r2SCAN+SOC predicts that MnRu (Pm-3m) has a spin magnetisation of 1.36 T.
r2SCAN meta-GGA predicts that Mn5Rh6Al (No. 71) has a number of 3d electrons per manganese atom in filled states of 5.5, a DOS-weighted average of E − E_F over occupied Mn 3d states of -2.68 eV, a number of 4d electrons per rhodium atom in filled states of 8.5, a DOS-weighted average of E − E_F over occupied Rh 4d states of -2.60 eV, a number of 3p electrons per aluminum atom in filled states of 2.3 and a DOS-weighted average of E − E_F over occupied Al 3p states of -3.71 eV.